r2SCAN gives orthorhombic K2Cd2BP3 [Cmcm, no. 63] a K0 of 35 GPa.